Calculated properties

r2SCAN predicts that Ga4Pt3MnLa2 (P-4m2) has a magnetic moment per atom of 0.0 μB per atom.

r2SCAN gives Fe2P-type dimanganese phosphide a magnetic moment per atom of 1.4 μB per atom.

r2SCAN predicts that B2 cerium monophosphide has a magnetic moment per atom of 0.0 μB per atom.

r2SCAN+U gives FeLaF6 (Fm-3m) a magnetic moment per atom of 0.0 μB per atom.

r2SCAN+rVV10 predicts that PuLaKCl6 (P-31c) has a magnetic moment per atom of 0.7 μB per atom.

r2SCAN gives Pb3La5 (P63/mcm) a magnetic moment per atom of 0.4 μB per atom.

r2SCAN gives InHfRh2 (Fm-3m) a magnetic moment per atom of 0.1 μB per atom.

r2SCAN gives Ce2BeS4 (P21/m) a magnetic moment per atom of 0.0 μB per atom.

r2SCAN+U gives PaFeAsO5 (C2/c) a magnetic moment per atom of 0.0 μB per atom.

r2SCAN+U predicts that YbMnP2O8 (P-1) has a magnetic moment per atom of 0.0 μB per atom.

r2SCAN predicts that CuVNb6 (I4/mmm) has a magnetic moment per atom of 0.0 μB per atom.

r2SCAN+U gives V2ZnO4 (P1) a magnetic moment per atom of 0.2 μB per atom.

r2SCAN+rVV10 predicts that SrHgUBr6 (P-31c) has a magnetic moment per atom of 0.2 μB per atom.

r2SCAN predicts that Pt2LiK2O6 (C2/m) has a magnetic moment per atom of 0.1 μB per atom.

r2SCAN predicts that Ga4Co5Ge (P4/mmm) has a magnetic moment per atom of 0.1 μB per atom.

r2SCAN gives μ-Fe7Nb6 a magnetic moment per atom of 0.0 μB per atom.